Calculated properties

- rhombohedral U5C2OS2 (R3m): r2SCAN (remark: the magnetic order is undecided) net magnetization 0.7 μ_B/atom
- rhombohedral KScS2 (R-3m): G₀W₀@r2SCAN calculated difference between the direct and fundamental G0W0 band gaps without excitonic effects 0.87 eV
- rhombohedral Li3Mo6S8 (R3): r2SCAN (remark: the magnetic order is undecided) largest site-resolved magnetic moment 0.09 μB, saturation magnetic polarisation Js 0.04 T, magnitude of the spin polarization at the Fermi level 63 %, energetic preference for ferromagnetism over the lowest-lying alternative ordering 3 meV per magnetic atom
- rhombohedral Th2Fe8Co9 (R-3m): r2SCAN largest site-resolved magnetic moment 2.93 μB, saturation magnetic polarisation Js 1.60 T, magnitude of the spin polarization at the Fermi level 64 %, energetic preference for ferromagnetism over the lowest-lying alternative ordering 121 meV per magnetic atom